HSE06 hybrid DFT gives the Zn_Al–Ti_Al center in wurtzite AlN (lowest-energy configuration for each charge state) (remark: not checked against measurements) a lowest principal value of the force dipole tensor at defect charge q = 0 (positive when it dilates the crystal) of 6.2 eV, an intermediate principal elastic dipole component, charge 0 (sign convention: positive = expansive) of 9.5 eV and a P1 in the 0 charge state (elastic dipole principal values ordered P1 ≥ P2 ≥ P3, positive for dilatation of the crystal) of 9.7 eV. r2SCAN meta-GGA predicts that the Mg_Hf–Mg_Hf center in monoclinic HfO2 (lowest-energy configuration for each charge state) (remark: not checked against measurements) has a lowest principal value of the force dipole tensor at defect charge q = -2, Fermi level at the top of the valence band (positive when it dilates the crystal) of -7.7 eV, an intermediate principal component of the defect elastic dipole in charge state -2, Fermi energy at the valence-band maximum, positive for a defect that expands the host of -1.3 eV and an elastic dipole tensor, max. principal value (q = -2, EF at VBM, > 0 for expansion) of 9.2 eV. r2SCAN meta-GGA gives Y on La's site next to Zr on La's site in hexagonal La2O3 (space group P-3m1) (in its lowest form at each charge) (remark: not checked against measurements) a lowest principal value of the force dipole tensor at defect charge q = +1, Fermi level at the top of the valence band (positive when it dilates the crystal) of -14.1 eV, an intermediate principal component of the defect elastic dipole in charge state +1, Fermi energy at the valence-band maximum, positive for a defect that expands the host of -13.1 eV and an elastic dipole tensor, max. principal value (q = +1, EF at VBM, > 0 for expansion) of -3.0 eV. HSE06 hybrid DFT predicts that the F_i–Be_Si center in 4H-SiC (lowest-energy configuration for each charge state) (remark: the pair may not be bound; not checked against measurements) has a lowest principal value of the force dipole tensor at defect charge q = -3, Fermi level at the top of the valence band (positive when it dilates the crystal) of 8.1 eV, an intermediate principal component of the defect elastic dipole in charge state -3, Fermi energy at the valence-band maximum, positive for a defect that expands the host of 10.6 eV and an elastic dipole tensor, max. principal value (q = -3, EF at VBM, > 0 for expansion) of 20.9 eV. DD-r2SCAN gives the P_In–Cd_In center in zinc-blende InP (space group F-43m) (lowest-energy configuration for each charge state) a lowest principal value of the force dipole tensor at defect charge q = -1, Fermi level at the top of the valence band (positive when it dilates the crystal) of -8.8 eV, an intermediate principal component of the defect elastic dipole in charge state -1, Fermi energy at the valence-band maximum, positive for a defect that expands the host of -8.5 eV and an elastic dipole tensor, max. principal value (q = -1, EF at VBM, > 0 for expansion) of 1.1 eV. DD-r2SCAN predicts that Cr on Ge's site in rutile GeO2 (space group P42/mnm) (in its lowest form at each charge) (remark: the supercell may bias an open shell's anisotropy; not checked against measurements) has a lowest principal value of the force dipole tensor at defect charge q = +1, Fermi level at the top of the valence band (positive when it dilates the crystal) of -2.7 eV, an intermediate principal component of the defect elastic dipole in charge state +1, Fermi energy at the valence-band maximum, positive for a defect that expands the host of 0.0 eV and an elastic dipole tensor, max. principal value (q = +1, EF at VBM, > 0 for expansion) of 2.1 eV. r2SCAN meta-GGA predicts that C on N's site next to Si on B's site in BN (space group F-43m) (in its lowest form at each charge) (remark: not checked against measurements) has a lowest principal value of the force dipole tensor at defect charge q = +1, Fermi level at the top of the valence band (positive when it dilates the crystal) of 16.9 eV, an intermediate principal component of the defect elastic dipole in charge state +1, Fermi energy at the valence-band maximum, positive for a defect that expands the host of 22.9 eV and an elastic dipole tensor, max. principal value (q = +1, EF at VBM, > 0 for expansion) of 22.9 eV. r2SCAN meta-GGA gives Zr on Y's site next to interstitial O in cubic Y2O3 (space group Ia-3) (in its lowest form at each charge) (remark: not checked against measurements) a lowest principal value of the force dipole tensor at defect charge q = -1, Fermi level at the top of the valence band (positive when it dilates the crystal) of -2.2 eV, an intermediate principal component of the defect elastic dipole in charge state -1, Fermi energy at the valence-band maximum, positive for a defect that expands the host of 1.2 eV and an elastic dipole tensor, max. principal value (q = -1, EF at VBM, > 0 for expansion) of 3.3 eV. HSE06 hybrid DFT gives the Ti_Hf–Al_Zr center in ZrHfO4 (space group Pc) (chemically ordered alloy, most stable configuration at every charge state) (remark: not checked against measurements) a lowest principal value of the force dipole tensor at defect charge q = -1, Fermi level at the top of the valence band (positive when it dilates the crystal) of -15.5 eV, an intermediate principal component of the defect elastic dipole in charge state -1, Fermi energy at the valence-band maximum, positive for a defect that expands the host of -4.6 eV and an elastic dipole tensor, max. principal value (q = -1, EF at VBM, > 0 for expansion) of 0.8 eV. DD-r2SCAN gives the Va_O–N_O center in theta-Al2O3 (space group C2/m) (at the energy minimum of the migration path) (remark: a rival form or path lies close; not checked against measurements) a lowest principal value of the force dipole tensor at defect charge q = -1, Fermi level at the top of the valence band (positive when it dilates the crystal) of -2.1 eV, an intermediate principal component of the defect elastic dipole in charge state -1, Fermi energy at the valence-band maximum, positive for a defect that expands the host of 2.4 eV and an elastic dipole tensor, max. principal value (q = -1, EF at VBM, > 0 for expansion) of 5.4 eV. HSE06 hybrid DFT predicts that the Hf_Si–Hf_Si center in alpha-quartz SiO2 (lowest-energy configuration for each charge state) (remark: the pair may not be bound; not checked against measurements) has a lowest principal value of the force dipole tensor at defect charge q = 0 (positive when it dilates the crystal) of 5.2 eV, an intermediate principal elastic dipole component, charge 0 (sign convention: positive = expansive) of 5.8 eV and a P1 in the 0 charge state (elastic dipole principal values ordered P1 ≥ P2 ≥ P3, positive for dilatation of the crystal) of 14.7 eV. r2SCAN meta-GGA gives the Li_i–Zn_Ga center in beta-Ga2O3 (lowest-energy configuration for each charge state) (remark: the supercell may bias an open shell's anisotropy; not checked against measurements) a lowest principal value of the force dipole tensor at defect charge q = +2, Fermi level at the top of the valence band (positive when it dilates the crystal) of 8.5 eV, an intermediate principal component of the defect elastic dipole in charge state +2, Fermi energy at the valence-band maximum, positive for a defect that expands the host of 8.9 eV and an elastic dipole tensor, max. principal value (q = +2, EF at VBM, > 0 for expansion) of 19.9 eV. HSE06 hybrid DFT gives the Se_As–Be_Ga center in zinc-blende GaAs (space group F-43m) (lowest-energy configuration for each charge state) a lowest principal value of the force dipole tensor at defect charge q = 0 (positive when it dilates the crystal) of -5.0 eV, an intermediate principal elastic dipole component, charge 0 (sign convention: positive = expansive) of -5.0 eV and a P1 in the 0 charge state (elastic dipole principal values ordered P1 ≥ P2 ≥ P3, positive for dilatation of the crystal) of -4.7 eV. HSEsol gives F on O's site next to Sc on Zr's site in monoclinic ZrO2 (space group P21/c) (in its lowest form at each charge) (remark: the supercell may bias an open shell's anisotropy; not checked against measurements) a lowest principal value of the force dipole tensor at defect charge q = +1, Fermi level at the top of the valence band (positive when it dilates the crystal) of -1.8 eV, an intermediate principal component of the defect elastic dipole in charge state +1, Fermi energy at the valence-band maximum, positive for a defect that expands the host of -0.5 eV and an elastic dipole tensor, max. principal value (q = +1, EF at VBM, > 0 for expansion) of 0.4 eV. HSE06 hybrid DFT gives the Sr_La–Sr_La center in rhombohedral perovskite AlLaO3 (lowest-energy configuration for each charge state) (remark: rough, as the host's stress is far from linear; depends on the cell's size; not checked against measurements) a lowest principal value of the force dipole tensor at defect charge q = 0 (positive when it dilates the crystal) of -7.7 eV, an intermediate principal elastic dipole component, charge 0 (sign convention: positive = expansive) of 9.8 eV and a P1 in the 0 charge state (elastic dipole principal values ordered P1 ≥ P2 ≥ P3, positive for dilatation of the crystal) of 19.9 eV. DD-r2SCAN gives N on O's site next to Na on Mg's site in MgO (space group Fm-3m) (in its lowest form at each charge) (remark: the supercell may bias an open shell's anisotropy; not checked against measurements) a lowest principal value of the force dipole tensor at defect charge q = +3, Fermi level at the top of the valence band (positive when it dilates the crystal) of 19.6 eV, an intermediate principal component of the defect elastic dipole in charge state +3, Fermi energy at the valence-band maximum, positive for a defect that expands the host of 25.7 eV and an elastic dipole tensor, max. principal value (q = +3, EF at VBM, > 0 for expansion) of 36.4 eV.